Crystal, Space group, Case, Functional, Result, measured
HfTi2SiO8, Cmm2, at 3 GPa, GGA-PBEsol, minimum optical phonon frequency ω_min at the Γ point (imaginary modes negative) -144.1 cm^-1, -
SnS, "P3m1, No. 156", -, B3LYP, theoretical VBM–CBM gap 1.23 eV, "SnS (herzenbergite, Pnma): band gap 1.1 eV (indirect)"
CaAg4Sb2, "R-3m, No. 166", -, PET-OMAD-S (machine-learned potential), bulk modulus 61 GPa, -
In3NSb2, P3m1, -, PET-OMat-S (machine-learned potential), volume per atom 29.1 Å³ per atom, -